DFT results

1. α-cristobalite SiO2(101) slab with single (Q3) silanols at a coverage of 4.9 nm⁻², O atom (in Cl3H2HfO3Zr; bonded to Hf and Zr) of the adsorbed product of the step Zr-O-H* + HfCl4 → Zr-O-HfCl3* + HCl (earlier: ZrCl4 binds at O-H and loses Cl as HCl, then H2O replaces the grafted group's Cl with OH, releasing HCl (three times)), coverage 0.61 per nm²: PBEsol ΔSCF on r2SCAN+rVV10 geometries (remark: not checked against measurements; the product may have lower forms) core-level O 1s binding-energy shift (relative to O bonded to 2 H in gaseous H2O) -3.38 eV
2. amorphous In-Ga-Zn oxide (In:Ga:Zn = 2:1:2), O atom (neighbours Ga at 1.88 Å (which has 4 O), Zn at 2.07 Å (4 O), In at 2.25 Å (6 O), In at 2.37 Å (5 O); 2.31 Å from the defect) at an O vacancy (charge +2; the missing O was bonded to 2 In and 1 Zn; nearest metals In at 2.1 Å, In at 2.4 Å, Zn at 2.7 Å, Ga at 3.1 Å and Zn at 3.4 Å): LAK ΔSCF on r2SCAN geometries (remark: not checked against measurements; a learned potential made the glass; without the cell's charged background, about 0.2 eV higher per unit of positive charge) core-level O 1s binding-energy shift (relative to its element's mean in the defect-free film) 0.58 eV
3. pristine (001) facet of m-HfO2, O atom (in OH; bonded to H, and to 2 Hf of the surface) of reacted H2O (split into OH (on Hf) and H (on O)), coverage 0.95 per nm²: PBEsol ΔSCF on r2SCAN+rVV10 geometries (remark: not checked against measurements; the surface is metastable, as it has a lower form; other products may be lower) core-level O 1s binding-energy shift (relative to O bonded to 2 H in gaseous H2O) -2.54 eV
4. a-GaZnO (Ga:Zn = 5:1), O atom (neighbours Ga at 1.85 Å (which has 4 O), Ga at 1.86 Å (4 O), Ga at 1.92 Å (4 O); 2.78 Å from the defect) at an O vacancy holding one H (charge +1; as H on metal; the missing O was bonded to 2 Ga and 2 Zn; nearest metals Ga at 1.9 Å, Zn at 2.0 Å, Zn at 2.3 Å, Ga at 2.4 Å and Ga at 3.2 Å): HSE06 ΔSCF on r2SCAN geometries (remark: not checked against measurements; a learned potential made the glass; without the cell's charged background, about 0.2 eV higher per unit of positive charge) core-level O 1s binding-energy shift (relative to its element's mean in the defect-free film) 1.12 eV
5. am-InGaZnO4, O atom (neighbours Ga at 1.80 Å (which has 4 O), Ga at 1.90 Å (5 O), Zn at 1.93 Å (4 O); 3.62 Å from the defect) at an O vacancy holding one H (charge -1; as H on metal; the missing O was bonded to 2 In, 1 Ga and 1 Zn; nearest metals In at 2.1 Å, Ga at 2.1 Å, Zn at 2.2 Å, In at 2.3 Å and Zn at 3.3 Å): HSE06 ΔSCF on r2SCAN geometries (remark: not checked against measurements; a learned potential made the glass; it may ionize in a larger cell; metals trap two of the electrons, and in HSE06 such forms are almost never as stable as charge +1; without the cell's charged background, about 0.2 eV higher per unit of positive charge) core-level O 1s binding-energy shift (relative to its element's mean in the defect-free film) -0.04 eV
6. amorphous 5:1:3 indium-gallium-zinc oxide, O atom (of a hydroxyl; neighbours Zn at 2.06 Å (which has 5 O), In at 2.17 Å (6 O), In at 2.39 Å (5 O); H at 1.015 Å; 1.01 Å from the defect) at interstitial H (charge -1; as a hydroxyl; nearest metals Zn at 2.4 Å, In at 2.6 Å, In at 2.7 Å, In at 2.7 Å and In at 2.8 Å): HSE06 ΔSCF on r2SCAN geometries (remark: a learned potential made the glass; it may ionize in a larger cell; metals trap two of the electrons, and in HSE06 such forms are almost never as stable as charge +1; without the cell's charged background, about 0.2 eV higher per unit of positive charge) core-level O 1s binding-energy shift (relative to its element's mean in the defect-free film) 0.21 eV
7. amorphous Al2O3 on SnO(001), O atom (bonded to 4 Sn at 2.19 to 2.25 Å; 2.9 Å into the SnO from the interface) in a stack: HSE06 ΔSCF on HSE06+D3(BJ) geometries (remark: atoms' shifts narrowly missed their lab check; one small model of the interface) core-level O 1s binding-energy shift (relative to the mean line inside the SnO) -0.11 eV
8. amorphous 1:1:4 indium-gallium-zinc oxide, O atom (neighbours Ga at 1.80 Å (which has 4 O), Zn at 1.97 Å (4 O), In at 2.30 Å (6 O); 2.45 Å from the defect) at interstitial H (charge -1; as H on metal; nearest metals In at 1.8 Å, Ga at 2.4 Å, Zn at 2.6 Å, Zn at 2.7 Å and Ga at 3.3 Å): r2SCAN ΔSCF (remark: not checked against measurements; a learned potential made the glass; usually not the lowest form at this charge; without the cell's charged background, about 0.2 eV higher per unit of positive charge) core-level O 1s binding-energy shift (relative to its element's mean in the defect-free film) -0.31 eV
9. SiO2 on Si(001) (model 2), O atom (bonded to 2 Si at 1.60 to 1.74 Å with an angle of 120°; 2.3 Å from the defect's centre; 0.6 Å into the amorphous SiO2 from the interface) at interstitial H (charge -1; at the interface) in a stack: r2SCAN ΔSCF on HSE06 geometries (remark: atoms' shifts narrowly missed their lab check; one small model of the interface) core-level O 1s binding-energy shift (relative to the mean line inside the amorphous SiO2 without the defect) -2.16 eV
10. In2O3(001) (bixbyite, Ia-3) with an amorphous Al2O3 overlayer, O atom (bonded to 4 In at 2.12 to 2.22 Å; 7.4 Å into the bixbyite In2O3 from the interface) in a stack: PBEsol ΔSCF on HSE06 geometries (remark: atoms' shifts narrowly missed their lab check; one small model of the interface) core-level O 1s binding-energy shift (relative to the mean line inside the bixbyite In2O3) 0.04 eV, initial-state part of the O 1s shift (relative to the mean line inside the bixbyite In2O3) 0.04 eV, final-state (screening) part of the O 1s shift (relative to the mean line inside the bixbyite In2O3) 0.00 eV
11. amorphous 1:3:6 indium-gallium-zinc oxide, O atom (of a hydroxyl; neighbours Ga at 1.89 Å (which has 4 O), Zn at 2.00 Å (4 O); H at 0.969 Å; 0.97 Å from the defect) at interstitial H (charge +1; as a hydroxyl; nearest metals Ga at 2.4 Å, Zn at 2.4 Å, Ga at 2.6 Å, In at 2.9 Å and Ga at 3.1 Å): HSE06 ΔSCF on r2SCAN geometries (remark: a learned potential made the glass; without the cell's charged background, about 0.2 eV higher per unit of positive charge) core-level O 1s binding-energy shift (relative to its element's mean in the defect-free film) 1.65 eV
12. a-HfO2 on a-InGaZn4O7, O atom (bonded to 1 H at 0.97 Å, 1 Zn at 1.98 Å and 1 Hf at 2.24 Å; bonded to the added H; 1.2 Å into the amorphous InGaZn4O7 from the interface) at an O vacancy with added NH (charge +4; 0.4 Å into the amorphous InGaZn4O7 from the interface) in a stack: HSE06 ΔSCF (remark: atoms' shifts narrowly missed their lab check; one small model of the interface; includes a wider rearrangement of the stack; atoms move off their sites; the passivant doesn't stay bonded at the defect) core-level O 1s binding-energy shift (relative to the mean line inside the amorphous InGaZn4O7 without the defect) 2.34 eV
13. Si0.5Ge0.5(100)-(2×1), with one H on each dimer atom, O atom (bonded to 2 Si of the surface) of adsorbed atomic O, coverage 0.82 per nm²: r2SCAN ΔSCF on r2SCAN+rVV10 geometries (remark: not checked against measurements; one random arrangement of the alloy; a bond of the surface opens) core-level O 1s binding-energy shift (relative to O bonded to 2 H in gaseous H2O) -4.04 eV, initial-state part of the O 1s shift (relative to O bonded to 2 H in gaseous H2O) 0.27 eV, final-state (screening) part of the O 1s shift (relative to O bonded to 2 H in gaseous H2O) -4.31 eV
14. Al2O3/GaAs(001) stack (Ga-terminated substrate), O atom (bonded to 1 Al at 1.74 Å and 2 Ga at 1.94 to 1.96 Å; at the interface) in a stack: PBEsol ΔSCF on HSE06 geometries (remark: atoms' shifts narrowly missed their lab check; one small model of the interface) core-level O 1s binding-energy shift (relative to the mean line inside the amorphous Al2O3) -0.60 eV, initial-state part of the O 1s shift (relative to the mean line inside the amorphous Al2O3) 0.51 eV, final-state (screening) part of the O 1s shift (relative to the mean line inside the amorphous Al2O3) -1.11 eV
15. a-Al2O3 on a-Si3N4, O atom (bonded to 1 Si at 1.66 Å and 1 Al at 1.82 Å with an angle of 129°; 1.1 Å into the amorphous Si3N4 from the interface) in a stack: r2SCAN ΔSCF on HSE06 geometries (remark: atoms' shifts narrowly missed their lab check; one small model of the interface; the band offset between the layers probably has the wrong sign) core-level O 1s binding-energy shift (relative to the mean line inside the amorphous Al2O3) -1.43 eV
16. Hf0.5Zr0.5O2 on SiO2/Si(001), O atom (bonded to 2 Si at 1.65 to 1.66 Å with an angle of 145°; 1.7 Å from the defect's centre; 0.1 Å into the Si from the Si/SiO2 interface at the channel's upper face) at a Si dangling bond (backed by two Si and one O) (charge 0; spin moment 1 μB; 0.6 Å into the Si from the Si/SiO2 interface at the channel's upper face) in a stack: HSE06 ΔSCF (remark: atoms' shifts narrowly missed their lab check; one small model of the interface; the mean of any spin-split line; includes this model's interface dipole) core-level O 1s binding-energy shift (relative to the mean line inside the amorphous SiO2 on the channel's upper face without the defect) -1.16 eV
17. cubic In2O3, F_O–Mg_In, charge 0, on the In site with 6 O at 2.18 Å, atom: O with 1 Mg at 2.06 Å and 3 In at 2.11 to 2.21 Å, 2.1 Å from the defect: PBEsol ΔSCF on r2SCAN geometries (remark: such values missed their lab check) core-level O 1s binding-energy shift (relative to the perfect crystal) -0.32 eV
18. β-Ga2O3, C_O–Ga_i, charge +3, on the Ga site with 4 O at 1.84 to 1.87 Å and the O site with 3 Ga at 1.84 to 1.94 Å, atom: O with 1 C at 1.56 Å and 3 Ga at 1.98 to 2.17 Å, 1.6 Å from the defect: r2SCAN ΔSCF (remark: such values missed their lab check) core-level O 1s binding-energy shift (relative to the same site in the perfect crystal) 2.66 eV, core-level O 1s binding-energy shift (relative to the mean over O's sites in the perfect crystal) 2.78 eV, initial-state part of the O 1s shift (relative to the same site in the perfect crystal) 3.11 eV, final-state (screening) part of the O 1s shift (relative to the same site in the perfect crystal) -0.45 eV
19. a-InZnO (In:Zn = 1:2), O atom (neighbours Zn at 2.04 Å (which has 4 O), In at 2.11 Å (5 O), In at 2.19 Å (5 O), In at 2.33 Å (6 O)), defect-free, quenched sample 2: HSE06 ΔSCF on r2SCAN geometries (remark: not checked against measurements; a learned potential made the glass) core-level O 1s binding-energy shift (relative to its element's mean in the defect-free film) 0.02 eV
20. Al2O3/Si(001) stack, O atom (bonded to 1 Si at 1.61 Å and 1 Al at 1.74 Å with an angle of 168°; 3.3 Å from the defect's centre; 1.2 Å into the amorphous Al2O3 from the interface) at a Si dangling bond (backed by three Si) (charge 0; spin moment 1 μB; 0.6 Å into the Si from the interface) in a stack: HSE06 ΔSCF (remark: atoms' shifts narrowly missed their lab check; one small model of the interface; the mean of any spin-split line) core-level O 1s binding-energy shift (relative to the mean line inside the amorphous Al2O3 without the defect) -1.07 eV
21. a-InGaO (In:Ga = 1:5), O atom (neighbours Ga at 1.83 Å (which has 4 O), Ga at 1.90 Å (4 O), Ga at 2.01 Å (4 O); 2.27 Å from the defect) at an O vacancy holding one H (charge +1; as H on metal; the missing O was bonded to 3 Ga; nearest metals Ga at 1.8 Å, Ga at 1.8 Å, Ga at 2.2 Å, Ga at 3.5 Å and Ga at 3.9 Å): r2SCAN ΔSCF (remark: not checked against measurements; a learned potential made the glass; without the cell's charged background, about 0.2 eV higher per unit of positive charge) core-level O 1s binding-energy shift (relative to its element's mean in the defect-free film) 0.41 eV
22. a-InZnO (In:Zn = 1:3), O atom (neighbours Zn at 1.90 Å (which has 4 O), Zn at 1.95 Å (4 O), Zn at 2.13 Å (4 O), In at 2.15 Å (6 O); 2.44 Å from the defect) at interstitial H (charge -1; as H on metal; nearest metals Zn at 1.7 Å, Zn at 1.7 Å, Zn at 2.6 Å, Zn at 2.6 Å and Zn at 2.7 Å): LAK ΔSCF on r2SCAN geometries (remark: not checked against measurements; a learned potential made the glass; usually not the lowest form at this charge; without the cell's charged background, about 0.2 eV higher per unit of positive charge) core-level O 1s binding-energy shift (relative to its element's mean in the defect-free film) -0.49 eV
23. SiO2 on the (001) surface of Si0.75Ge0.25 constrained in plane to the silicon lattice, O atom (bonded to 2 Si at 1.64 to 1.65 Å with an angle of 152°; 1.5 Å from the defect's centre; 1.0 Å into the amorphous SiO2 from the interface) at a Ge vacancy (charge 0; 0.5 Å into the Si0.75Ge0.25 from the interface) in a stack: r2SCAN ΔSCF on HSE06 geometries (remark: atoms' shifts narrowly missed their lab check; one small model of the interface; the alloy is an ordered stand-in; atoms move off their sites) core-level O 1s binding-energy shift (relative to the same atom without the defect) 0.21 eV
24. HfO2 on SiO2/Si(110), O atom (bonded to 1 H at 0.97 Å, 1 Si at 1.71 Å and 1 Hf at 2.17 Å; bonded to the added H; 1.4 Å into the amorphous SiO2 from the SiO2/HfO2 interface nearest the channel's lower face) at interstitial H (charge +1; 1.5 Å into the amorphous SiO2 from the SiO2/HfO2 interface nearest the channel's lower face) in a stack: HSE06 ΔSCF (remark: atoms' shifts narrowly missed their lab check; one small model of the interface) core-level O 1s binding-energy shift (relative to the mean line inside the amorphous SiO2 on the channel's upper face without the defect) 2.71 eV